First-principles data

Q: What does DFT (PBEsol) give for the (001) surface of theta-Al2O3 (space group C2/m) (10.9 Å film)?
A: The electron affinity χ is 3.85 eV.
Measurements on Al2O3 (phase not stated) find an electron affinity of 1 eV.

Q: What does vdW-DF-cx give for the (110) surface of Pb2TeS (space group P4/mmm) (12.6 Å film)?
A: The electron affinity χ is 4.02 eV.